Calculations on monoclinic Co$_5$Li$_2$MnNa$_6$O$_{28}$W$_6$ in Cm with r²SCAN+U yield a bulk modulus of 60 GPa.
Calculations on trigonal Cs$_{20}$I$_{14}$P$_6$S in P$\bar{3}$ with DFT (r2SCAN) yield a bulk modulus of 9 GPa.
With DFT (r2SCAN), we obtain for hexagonal P$_2$Rh$_3$Sc$_3$Si in P$\bar{6}$2m a bulk modulus of 174 GPa.
Calculations on trigonal ordered Ge$_{0.75}$Si$_{0.25}$O$_2$ in P3$_2$21 with DFT (r2SCAN) yield a bulk modulus of 43 GPa.
With DFT-PBEsol, we obtain for cubic InPd in P2$_1$3 a bulk modulus of 131 GPa.
With DFT (r2SCAN), we obtain for Al2O3 in Pbcn a bulk modulus of 256 GPa. In the lab, Al2O3 (phase not stated) shows a bulk modulus of 250.5 GPa (isothermal, ultrasonic).
With r²SCAN+rVV10, we obtain for tetragonal BaMgTe$_2$ in I4/mcm a bulk modulus of 37 GPa.
With DFT (r2SCAN), we obtain for hexagonal FeRu in P6$_3$/mmc a bulk modulus of 224 GPa.